1. Al(Me-amd)(CH₃)₂ adsorption on the Al/Ir-terminated (110) surface of IrAl, Me-amd: N,N'-dimethylacetamidinate: r2SCAN+rVV10//rev-vdW-DF2 (remark: the same calculation in rev-vdW-DF2 missed its lab check on binding energies) adsorption Gibbs free energy ΔG_ads(T, p) at T = 300 °C and p = 10 Pa, harmonic approximation -0.19 eV, adsorption Gibbs free energy ΔG_ads(T, p) at T = 400 °C and p = 10 Pa, harmonic approximation 0.15 eV
2. AlF₃, F recoil, 176-atom α-AlF₃ supercell at 0 K, knock-on atom bonded to 2 Al, direction [-0.58 -0.37 0.94 1], angle to nearest bond 82°, miss distance 0.9 Å at the F atom 2.8 Å ahead, single MD run after a 18.8 eV kick: r²SCAN (remark: not checked against measurements) trajectory's peak potential energy above that of the defect-free crystal 13.01 eV